Calculated properties

When rhombohedral yttrium lutetium scandium oxide YLu₂ScO₆ (R3, No. 146) (-0.5% biaxial strain parallel to (112̄0)) is calculated with r2SCAN, the lattice parameter along the a axis is 5.635 angstrom, the length of lattice vector c is 15.39 angstrom, the mass density is 6.797 g/cm3, the mean NN distance is 2.147 angstrom, the distance from yttrium to the closest atom in its first coordination shell is 2.181 angstrom and the longest Y–neighbour distance in the first coordination sphere is 2.434 angstrom.
When SnGeSeTe (P4mm) is calculated with PBEsol, the lattice parameter along the a axis is 4.188 angstrom, the length of lattice vector c is 6.142 angstrom, the mass density is 6.133 g/cm3 and the mean NN distance is 2.776 angstrom.
When Nb8As3P5 (Cm) (+1% biaxial strain in the (001) plane) is calculated with r2SCAN, the lattice parameter along the a axis is 12.18 angstrom, the b lattice parameter is 3.410 angstrom, the length of lattice vector c is 13.47 angstrom, the mass density is 6.953 g/cm3, the mean NN distance is 2.564 angstrom and the distance from niobium to the closest atom in its first coordination shell is 2.540 angstrom.
We ran PBE on trigonal SnSi₅C₆ (P3m1, No. 156) (-2.4% biaxial strain parallel to (0001)) and found that its lattice parameter along the a axis is 3.100 angstrom, its length of lattice vector c is 15.77 angstrom, its mass density is 4.192 g/cm3, its mean NN distance is 1.897 angstrom, its distance from silicon to the closest atom in its first coordination shell is 1.847 angstrom and its longest Si–neighbour distance in the first coordination sphere is 1.901 angstrom.
In the lab, Mg2LaNi9 (R-3m) shows a = 4.924 Å (LaMg2Ni9 type). When rhombohedral Mg₂LaNi₉ intermetallic (R3̄m, No. 166) is calculated with PBE, the lattice parameter along the a axis is 4.895 angstrom and the length of lattice vector c is 23.68 angstrom.
We ran PBEsol on cubic magnesium vanadium nitride Mg₄VN₄ (P4̄3m, No. 215) (spins antiparallel between neighbouring (001) planes) and found that its lattice parameter along the a axis is 4.776 angstrom, its mass density is 3.112 g/cm3 and its mean NN distance is 2.043 angstrom.
We ran PBE on hexagonal Ir₃Ni₃GeSi₂ (P6̄, No. 174) (-0.75% biaxial strain parallel to (0001)) and found that its lattice parameter along the a axis is 5.963 angstrom, its length of lattice vector c is 3.725 angstrom, its mass density is 12.76 g/cm3, its mean NN distance is 2.337 angstrom, its distance from iridium to the closest atom in its first coordination shell is 2.415 angstrom and its longest Ir–neighbour distance in the first coordination sphere is 2.979 angstrom.
We ran PBE+D3(BJ) on monoclinic titanium molybdenum vanadium telluride TiMo₂VTe₈ (Pm, No. 6) (-3.6% biaxial strain parallel to (001)) and found that its lattice parameter along the a axis is 6.203 angstrom, its b lattice parameter is 3.317 angstrom, its length of lattice vector c is 13.54 angstrom, its mass density is 7.817 g/cm3, its mean NN distance is 2.708 angstrom and its distance from tellurium to the closest atom in its first coordination shell is 2.660 angstrom.